Computed values

Crystal  System  Theory  Remark  Result
Ca-substituted polar orthorhombic ZrO2 with Ca on 3.12% of cation sites and 1.56% of the O sites vacant to compensate it  film orientation (001), biaxial strain -1%, alloy model: one Zr31CaO63 SQS, domain state: single, tensor axes: 1 = long axis, 3 = P direction from the fluorite reference  r2SCAN+rVV10  not checked against measurements  d33,f (clamped film, out-of-plane) -3.09 pm/V
B-doped wurtzite Al0.75Sc0.25N with B on 8.33% of cation sites  (0001) film, εxx = εyy = 0%, single SQS cell (Al32Sc12B4N48), single ferroelectric domain  r2SCAN+rVV10  this method missed its lab check  d33,f (clamped film, out-of-plane) 9.18 pm/V
Sr-substituted polar orthorhombic HfO2 with Sr on 3.12% of cation sites and 1.56% of the O sites vacant to compensate it  film orientation (111), biaxial strain +3%, alloy model: one Hf31SrO63 SQS, domain state: single, tensor axes: 1 = long axis, 3 = P direction from the fluorite reference  r2SCAN  not checked against measurements; functionals disagree widely  d33,f (clamped film, out-of-plane) -2.58 pm/V
polar orthorhombic (Pca21) Hf0.5Zr0.5O2 with Ti on 6.25% of the cation sites  (001) film at 0% biaxial strain, one quasi-random Hf15Zr15Ti2O64 cell, single domain, axis 1 the long one and 3 along the polarization as counted from fluorite  PBEsol  not checked against measurements  d33,f (clamped film, out-of-plane) -4.61 pm/V
La-doped wurtzite AlN with La on 16.7% of cation sites  (0001) film, εxx = εyy = -1%, single SQS cell (Al40La8N48), single ferroelectric domain  r2SCAN+rVV10  this method missed its lab check  d33,f (clamped film, out-of-plane) 3.15 pm/V
Mg and Hf co-doped wurtzite AlN (16.7% and 16.7% of cation sites, respectively)  (0001) film, εxx = εyy = -1%, single SQS cell (Al32Mg8Hf8N48), single ferroelectric domain  LDA  the same calculation in r2SCAN+rVV10 missed its lab check  d33,f (clamped film, out-of-plane) 9.17 pm/V
Sb-substituted polar orthorhombic ZrO2 with Sb on 12.5% of cation sites and 3.12% of the O sites vacant to compensate it  at zero stress, single quasirandom Zr28Sb4O62 supercell without domain walls, tensor axes: 1 long axis, 3 along P (P = 0 in fluorite)  PBEsol  not checked against measurements; functionals disagree widely  d33,f with in-plane substrate clamping, along c -7.12 pm/V
Cr-substituted polar orthorhombic Hf0.5Zr0.5O2 with Cr on 18.8% of cation sites and 4.69% of the O sites vacant to compensate it  at zero stress, single quasirandom Hf13Zr13Cr6O61 supercell without domain walls, tensor axes: 1 long axis, 3 along P (P = 0 in fluorite)  PBEsol  not checked against measurements  d33,f with in-plane substrate clamping, along c -6.33 pm/V
B-doped wurtzite GaN with B on 8.33% of cation sites  (0001) film, εxx = εyy = +1%, single SQS cell (Ga44B4N48), single ferroelectric domain  LDA  the same calculation in r2SCAN+rVV10 missed its lab check  d33,f (clamped film, out-of-plane) 2.04 pm/V
polar orthorhombic (Pca21) Hf0.5Zr0.5O2 with Si on 6.25% of the cation sites  (111) film at -2% biaxial strain, one quasi-random Hf15Zr15Si2O64 cell, single domain, axis 1 the long one and 3 along the polarization as counted from fluorite  r2SCAN  not checked against measurements  d33,f (clamped film, out-of-plane) -20.38 pm/V
Pca2₁ HfO2 with 12.5% Ce on the cation sites  film orientation (001), biaxial strain 0%, alloy model: one Hf28Ce4O64 SQS, domain state: single, tensor axes: 1 = long axis, 3 = P direction from the fluorite reference  r2SCAN  not checked against measurements  d33,f (clamped film, out-of-plane) -3.64 pm/V
La-substituted polar orthorhombic HfO2 with La on 6.25% of cation sites and 1.56% of the O sites vacant to compensate it  film orientation (001), biaxial strain +2%, alloy model: one Hf30La2O63 SQS, domain state: single, tensor axes: 1 = long axis, 3 = P direction from the fluorite reference  PBEsol  not checked against measurements  d33,f (clamped film, out-of-plane) -6.40 pm/V